A neutral Ir vacancy (site 1 of 3) in FeIr7 (space group Fm-3m) (32-atom cell) was studied in HSE12s (remark: doubtful), where its total magnetization of the cell equals 0.657 Bohr magnetons.
orthorhombic YMoN3 (space group Pmc21) was studied in GW (G0W0 from PBEsol), where its calculated minimum direct band gap equals 2.517 eV.